Computed values

AlCl(ads) on NiAl(110), mixed Al–Ni termination (0.94 nm² surface supercell) was studied in optB88-vdW//rev-vdW-DF2 (remark: not checked against measurements; a forced packing, past saturation), where its mean adsorption energy per adsorbate (negative if bound) (12.8 per nm²) equals -1.36 eV. O trapped at a vacancy of Cu in Cu-Al compound CuAl$_{2}$ in I4/mcm (O adjacent to 4 Al) was studied in DFT (r2SCAN) (remark: rough, from a coarse k-mesh), where its relaxation volume equals -0.8 Å³. Within r2SCAN+rVV10, Pca2₁ HfO$_{2}$ with 18.8% Nd on cation sites, compensated by vacancies on 4.69% of O sites (zero stress, one Hf$_{26}$Nd$_{6}$O$_{61}$ special quasirandom structure (SQS)) (remark: not checked against measurements; the polar phase is strongly distorted) is found to have a lattice constant a of 5.268 Å, a lattice constant b of 5.118 Å and a lattice constant c of 5.164 Å. the unimolecular gas-phase decomposition of the rearranged MoH$_{2}$Cl$_{2}$ monocation to MoHCl$_{2}$ + H⁺ was studied in ωB97M-V//ωB97X-D3(BJ) (remark: not checked against measurements; a ground state's spin is unsure), where its dissociation energy at 0 K equals 7.21 eV. Within HSE06 on r2SCAN geometries, a Ga atom (bonded to 4 O; 3.71 Å from the defect) at an O vacancy holding one H (charge +1; as H on metal; the missing O was bonded to 2 In and 1 Ga; nearest metals Ga at 1.8 Å, In at 2.2 Å, In at 3.0 Å, Ga at 3.7 Å and Ga at 3.7 Å) in amorphous InGaZnO$_{4}$ (a-InGaZnO$_{4}$) (remark: such values missed their lab check; a learned potential made the glass) is found to have a quadrupole coupling C_Q of ⁷¹Ga of -9.8 MHz. A substitutional oxygen impurity at the phosphorus site (OP) in indium phosphide InP (defect charge of +1) was studied in DFT (r2SCAN), where its displacement of O from the lattice site equals 0.00 Å. the gas-phase dissociation Ga(MeCp)Me → GaMe + MeCp was studied in B2GP-PLYP-D3(BJ)//ωB97X-D3(BJ) (remark: not checked against measurements), where its bond dissociation energy at 0 K equals 1.28 eV. the gas-phase reaction CH3CH(CH3)NCCH2 → CH3CHCH3 + CH2CN was studied in a collision-limit estimate on ωB97M(2)//PBE0-D3(BJ) with Lindemann falloff (remark: not checked against measurements), where its log10 of an upper bound on the rate constant in s⁻¹ (300 °C, in 100 Pa of N2) equals -1.3.